We ran r²SCAN+rVV10 on the etch step (*Si)SiF3 + HF(g) → *SiH + SiF4(g) (HF breaking the last Si-Si back bond) on mono-H-terminated Si(111), one H per top-layer Si (1.15 nm² supercell) (remark: not checked against measurements) and found that its adsorption energy before reaction (negative if bound) is -0.23 eV, its reaction energy (from the separated reactants to the separated products) is -1.26 eV, its reaction energy (from the separated reactants to the adsorbed products, before desorption) is -1.37 eV and its desorption energy of the gaseous product is 0.10 eV.